DFT results

According to PBEsol, neutral H in an interstitial position in Be4TeO7 in F-43m (48-site supercell) (remark: doubtful) has a cell spin magnetic moment of 0.407 Bohr magnetons and a largest on-site spin moment of 0.083 Bohr magnetons. According to LDA, Si3GeSn2 in I-4m2 (remark: doubtful: the gap is so narrow that the bands may be inverted) has a directional harmonic mean hole mass ⟨1/m_h*⟩⁻¹ of 0.070 m_e. At the PBEsol level, In3P2As in Cm shows an atomic volume of 26.1 A^3/atom. At the vdW-DF-cx level, a substitutional Hf impurity at the Zr site in ZrTi2N3 in C2/m (1/5 substitution) (remark: doubtful: it includes the strain energy of another functional's geometry) shows a substitution energy of -0.08 eV. According to HSE06, the (11-20) surface of indium nitride (film thickness 3.5 Å) has a theoretical energy band gap of 1.97 eV. Experiment gives bulk InN (P63mc) a band gap of 0.68 eV (300 K, direct). According to MACE-MPA-0+D3(BJ) (machine-learned potential), a substitutional C impurity at the N site (next to 1 Al and 5 Sc) in Sc3AlN4 in I4/mmm (1/16 substitution) has a substitution energy of 3.64 eV. At the r2SCAN level, the (1 1 0) surface of Nb2Cr2CN in P4mm (film thickness 4.3 Å) (remark: doubtful) shows a vacuum work function of 3.94 eV. At the AM05 level, In5GaAs2P4 in P1 (remark: doubtful: it includes the strain energy of another functional's geometry) shows a heat of formation of -0.23 eV/atom. According to PBEsol, the (1 0 0) surface of HfTiGe2Si2 in C2 (film thickness 8.7 Å) (remark: doubtful) has a density of states within about 0.2 eV of the Fermi energy of 0.463 states/eV per atom. According to PBE+D4, the (10-10) surface of KTlCl2 in P-3m1 (film thickness 11.2 Å) (remark: doubtful: it includes the strain energy of another functional's geometry) has an E_surf of 0.23 J m-2. At the PBE level, BaSrZrTiO6 in F-43m shows a theoretical energy band gap of 2.43 eV. At the SevenNet-l3i5 (machine-learned potential) level, Sc2GaAlN4 in Cm shows a G_H of 106.0 GPa, an E_VRH of 270.7 GPa, a highest Γ-point phonon frequency of the simulation cell of 681.6 1/cm, a Sc3AlN4–Ga3AlN4 mixing energy (C2/m endmembers as reference) of -6.039 meV per atom, a Poisson's ratio (Hill) of 0.277 and a polycrystalline longitudinal sound velocity of 8.454 km s⁻¹. According to PBE, the (110) surface of SiTe2 in I-42d (20.0 Å film) has an IP of 5.39 eV. At the PBEsol level, substitutional Mn in platinum (1/27 substitution) shows a cell spin magnetic moment of 4.908 Bohr magnetons and a largest on-site spin moment of 3.662 Bohr magnetons. At the HSE06 level, a two-dimensional structure of Zr2TeSe3 shows an electron affinity of 5.09 eV. According to PBE, B2 AlIr in Pm-3m has a length of lattice vector a of 3.016 Å. In experiments on it, a = 2.983 Å (CsCl type).